Calculated properties

Crystal  Space group  Case  Theory  Remark  Result  observed
Y3Cu2Au  P4/mmm  -  PBEsol  -  bulk modulus 84 GPa  -
zeta′-Au5Sn  -  -  HSE06  -  formation energy -0.04 eV/atom  formation enthalpy = -34.8 kJ/mol (ζ′, hcp)
HfTiGe (10-10) surface  P-62m  6.1 Å film  PBEsol  -  density of states within about 0.2 eV of the Fermi level 1.508 states/eV per atom  -
Nb2WS4Se2  -  isolated sheet  r²SCAN  -  lattice constant a 5.785 Å; lattice constant b 10.04 Å; height between the outermost atoms 3.254 Å  -
ZnCuAl4O8  F-43m  -  r2SCAN+D3(BJ)  doubtful: it includes the strain energy of another functional's geometry  formation energy -2.78 eV/atom  -
RhCo3Al4  P4/mmm  neutral cobalt vacancy (V(Co)) (site 1 of 2), 32-atom cell  r²SCAN  -  mean outward shift of the defect site's first shell of neighbours -0.032 Å; largest shift of a host atom 0.034 Å  -
Zn12SbAs7O24  P1  -  PBEsol  -  mean electron effective mass 2.48 m_e  -
TaRu3  P63/mmc  (0001) surface, 6.5 Å film  r2SCAN+D3(BJ)-ATM  -  work function 4.61 eV  -